DFT-r2SCAN run on TiW7(001) surface (P4/mmm), TiW-terminated, with 2 W beneath finished: work function = 3.82 eV